SnC5Si2 [Cm] by PET-OMat-S (machine-learned potential) → G_Hill 97.67 GPa, modulus of elasticity (Hill average) 247.4 GPa
Ge3N2O3 [Cmc2_1] by MACE-MPA-0 (machine-learned potential) → G_Hill 68.05 GPa, modulus of elasticity (Hill average) 176.6 GPa, Voigt-Reuss-Hill Poisson ratio ν_VRH 0.297, longitudinal wave speed c_L in a polycrystal 6.610 km/s, shear sound speed (polycrystalline) 3.550 km/s, Θ_D (elastic) 525.9 K